Calculated properties

Task: estimate the PET-OMat-S (machine-learned potential) result for AgNi3AuSn (R3m) (remark: doubtful: the cell and its end members may not have kept one structure).
Answer: mixing energy relative to AgNi4Sn and AgAu4Sn in the F-43m structure 37.48 meV per atom